Computed values

Q: What does DD-PBE0 on HSE06 geometries give for a N-for-O substitution neighboring a Hf-for-Y substitution (NO–HfY) in C-type yttrium oxide (charge -1, spin 1/2, on the Y site with 6 O at a mean 2.28 Å, about C1 symmetry, nucleus: Y with 6 O at 2.25 to 2.38 Å, 3.8 Å from the atom with the most spin) (remark: hardly checked against measurements for such a metal; the orbital term is left out, and may be large; the isotropic part lacks core polarization)?
A: The ⁸⁹Y Fermi contact coupling a_iso is -22.3 MHz and the A_dip(⁸⁹Y) (A∥ = A_iso + 2A_dip) is -2.66 MHz.